When the reaction Al(CH3)2* + H* → AlCH3* + CH4(g) (elimination from an adsorbed fragment; the group's CH3 leaves with the other site's H) at two bonded surface atoms (Al-H and N-Al(CH3)2) on otherwise clean AlN(10-10) surface (simulation cell of area 1.23 nm²) is calculated with r2SCAN+rVV10 (remark: not checked against measurements; a higher saddle may lie on the way; the forward barrier counts from a state in which a bond has already changed; the saddle covers only a later part of the step; the saddle covers only part of the step; the surface rearranged as it relaxed), the E(TS) − E(adsorbed products) is 0.81 eV. When an In atom (bonded to 6 O; 3.73 Å from the defect) at an O vacancy holding two H (charge 0; as two H on metals; the missing O was bonded to 4 In; nearest metals In at 2.2 Å, In at 2.2 Å, In at 2.2 Å, In at 2.4 Å and In at 3.7 Å) in amorphous In-Ga oxide (In:Ga = 3:1) is calculated with LAK on r2SCAN geometries (remark: such values missed their lab check, which had only other elements; a learned potential made the glass), the ¹¹⁵In quadrupolar coupling constant C_Q is 105 MHz.